DFT results

According to r²SCAN, the (11-20) surface of CaYS2 in P63/mmc (3.9 Å film) has a surface energy of 0.94 J/m2.

At the r²SCAN level, the (11-20) surface of CuZnAs in P63mc (8.2 Å film) shows a surface energy of 0.78 J/m2.

At the GGA-PBEsol level, VZr2CN2(010) in Imm2, #44 (6.7 Å film) shows a surface energy of 1.37 J/m2.

At the r²SCAN level, NiPd4Fe4(001) in I4/mmm, #139 (5.4 Å film) shows a surface energy of 1.99 J/m2.